According to LDA on r2SCAN+rVV10 geometries, a free-standing (100) film of 6 cation layers cut from antipolar orthorhombic (Pbca) ZrO2 (indexed on a 10.1 × 5.3 × 5.1 Å cell, at -1.5% biaxial strain, bare) (remark: not checked against measurements; it may have no barrier to the lower form; only metastable) has a surface energy σ (mean of both faces, relative to the equally strained crystal) of 2.04 J/m², an E − E_bulk(monoclinic P21/c, unstrained) of 572.7 meV per cation and a magnitude of the vacuum-level step across the film of 0.00 eV.